Crystal & Space group & Case & Functional & Remark & Result \\
\hline
Al2NiSc intermetallic & No. 63 & (111) top surface, current along [1-10], single crystal with fully diffuse surfaces & r2SCAN + a Boltzmann size-effect model & not checked against measurements; its bulk resistivity comes from a calculation that missed its lab check & electrical resistivity as a 5 nm thin film at 295 K 36.3 μΩ·cm; electrical resistivity as a 10 nm thin film at 295 K 27.9 μΩ·cm; electrical resistivity as a 20 nm thin film at 295 K 23.6 μΩ·cm \\
non-crystalline InGaZnO4 & - & O atom (neighbours Ga at 1.91 Å (which has 4 O), In at 2.21 Å (4 O), In at 2.33 Å (6 O), In at 2.42 Å (6 O); 1.95 Å from the defect) at an O vacancy (charge +2; the missing O was bonded to 3 In and 1 Zn; nearest metals In at 2.2 Å, Zn at 2.3 Å, In at 2.4 Å, In at 2.6 Å and Ga at 3.1 Å), 1 eV broadening, energy scale calibrated to ZnO's measured peak & r2SCAN with half a core hole & such values missed their lab check; a learned potential made the glass & O K-edge onset energy (σ = 0.25 Mb) 531.76 eV; spectral centroid Ec of the oxygen K-edge absorption in the range 528 to 548 eV 538.17 eV; X-ray absorption peak energy Ep (O K edge, 1st of 3 peaks) 533.8 eV; position of the 2nd of 3 oxygen K-edge absorption peaks 535.7 eV; energy of the 3rd of 3 absorption maxima at the oxygen K edge 546.3 eV \\
non-defect Si–Si bond near the interface of Si(001) covered by SiO2 & - & 0.2 Å into the amorphous SiO2 from interface 2, total charge 0, reaction: Si-Si + NH3 → Si-NH2 + H-Si & DFT-HSE06 & one path at one site in one model; the bonds that change differ from those named; not checked against measurements & formation energy of the initial state from the neutral site and gas-phase NH3 -0.02 eV; saddle-point energy relative to the neutral site and NH3 at infinite separation 3.07 eV; final-state energy on the reaction path, measured from the unreacted neutral site and isolated NH3 2.19 eV \\
α-quartz silicon dioxide & - & Au interstitial defect (Au_i), charge +2, spin 1/2, about C2 symmetry, nucleus: O with 2 Si at 1.70 Å and 1 Au at 2.04 Å, 2.04 Å from the atom with the most spin, mean of 2 alike & DFT-HSE06 & - & ¹⁷O isotropic hyperfine coupling constant -29.8 MHz; anisotropic ¹⁷O hyperfine coupling constant b (A∥ = a + 2b) -13.2 MHz; ¹⁷O quadrupole coupling constant 6.96 MHz; quadrupole asymmetry parameter 0.03; net unpaired spin inside the atomic Voronoi polyhedron 0.074 electrons; site-projected net spin of s character (PAW sphere) 0.004 electrons \\
BH3 on the hydroxylated (-111) facet of monoclinic-phase HfO2 bearing both terminal (2.3 nm⁻²) and bridging (2.3 nm⁻²) OH & - & coverage 0.76 per nm², intact & rev-vdW-DF2//r2SCAN+rVV10 & not checked against measurements & Ead referenced to 0.5 B2H6 -0.85 eV \\
dissociative electron attachment to gas-phase ZnCl2(C2H4) producing ZnCl2⁻ and C2H4 & - & - & B2GP-PLYP-D3(BJ)//ωB97X-D3(BJ) & not checked against measurements & thermodynamic threshold (T = 0 K) -0.75 eV \\
wurtzite BeO & P63mc & As on O's site & DFT-r2SCAN & - & Bader charge on As for defect charge state q = +5 1.77 e; Bader charge on As for defect charge state q = +3 0.40 e; Bader charge on As for defect charge state q = +2 -0.21 e; Bader charge on As for defect charge state q = +1 -0.89 e; Bader charge on As for defect charge state q = 0 -1.57 e; Bader charge on As for defect charge state q = -1 -2.25 e \\
the gas-phase dissociative ionization e⁻ + B(NMe2)2 → B(NMe2) + NMe2⁺ + 2 e⁻ & - & - & PBE0-D3(BJ)//ωB97X-D3(BJ) & not checked against measurements; a ground state's spin is unsure; the ion is taken intact, though it has a lower isomer & thermodynamic threshold (T = 0 K) 12.15 eV \\